Crystal  Symmetry  Case  Theory  Remark  Result
GaRhRuTa  No. 119  (100) surface plane, 4.1 Å film  r²SCAN  -  mean distance to the nearest neighbour 2.582 Å; distance between the film's outermost nuclei 2.379 Å; shortest distance between two atoms 2.539 Å
MoW2Nb  No. 71  (010) surface plane, 9.0 Å film  r²SCAN  -  mean distance to the nearest neighbour 2.692 Å; distance between the film's outermost nuclei 6.773 Å; shortest distance between two atoms 2.650 Å
Cu2SiSSe2  Cmc21  (100) surface, 11.4 Å film  HSE06  -  mean distance to the nearest neighbour 2.240 Å; distance between the film's outermost nuclei 9.617 Å; shortest distance between two atoms 2.197 Å
Ni4Si  I4/m  (110) surface, 15.3 Å film  r²SCAN  -  mean distance to the nearest neighbour 2.380 Å; distance between the film's outermost nuclei 14.22 Å; shortest distance between two atoms 2.324 Å
PdPt4Fe5  No. 123  (110) surface plane, 3.8 Å film  PBEsol  -  mean distance to the nearest neighbour 2.544 Å; distance between the film's outermost nuclei 1.883 Å; shortest distance between two atoms 2.496 Å
GaAlPAs  P3m1  (11-20) surface, 7.8 Å film  HSE06  -  mean distance to the nearest neighbour 2.352 Å; distance between the film's outermost nuclei 6.481 Å; shortest distance between two atoms 2.300 Å
RhMnP  No. 62  (001) surface plane, 3.5 Å film  PBEsol  -  mean distance to the nearest neighbour 2.318 Å; distance between the film's outermost nuclei 2.119 Å; shortest distance between two atoms 2.250 Å
Ir3PdYb2  No. 166  -  r²SCAN  doubtful: two programs disagree under PBEsol  mean distance to the nearest neighbour 2.785 Å; lattice constant a 5.253 Å; mean distance from Ir to its 6 nearest neighbours 2.640 Å
Zn4HgSeTe4  No. 8  (010) surface plane, 4.3 Å film  HSE06  -  mean distance to the nearest neighbour 2.531 Å; distance between the film's outermost nuclei 3.124 Å; shortest distance between two atoms 2.386 Å
AlV8Ge2  No. 12  (001) surface plane, 16.8 Å film  r²SCAN  -  mean distance to the nearest neighbour 2.475 Å; distance between the film's outermost nuclei 16.09 Å; shortest distance between two atoms 2.379 Å
Ru2Si  C2/m  (100) surface, 19.4 Å film  PBEsol  -  mean distance to the nearest neighbour 2.398 Å; distance between the film's outermost nuclei 18.57 Å; shortest distance between two atoms 2.344 Å
TiScGe4  -  (010) slab, about 9 Å thick (on the ordered crystal's own axes), with La for the outermost Sc  PBEsol  -  mean distance to the nearest neighbour 2.636 Å; height between the outermost atoms 8.252 Å; distance from a replaced site to the nearest atom of the rest of the film 2.947 Å
Zn2BaSi2  No. 139  (100) surface plane, 6.7 Å film  r²SCAN  -  mean distance to the nearest neighbour 2.654 Å; distance between the film's outermost nuclei 4.607 Å; shortest distance between two atoms 2.409 Å
Ag2BaGeS4  No. 23  (001) surface plane, 8.0 Å film  HSE06  -  mean distance to the nearest neighbour 2.421 Å; distance between the film's outermost nuclei 6.714 Å; shortest distance between two atoms 2.217 Å
Ga4Ba3Si2  No. 12  (110) surface plane, 12.1 Å film  r²SCAN  -  mean distance to the nearest neighbour 2.750 Å; distance between the film's outermost nuclei 11.22 Å; shortest distance between two atoms 2.324 Å
Ta4W5  I4/mmm  (101) surface, 6.1 Å film  r²SCAN  -  mean distance to the nearest neighbour 2.609 Å; distance between the film's outermost nuclei 4.828 Å; shortest distance between two atoms 2.599 Å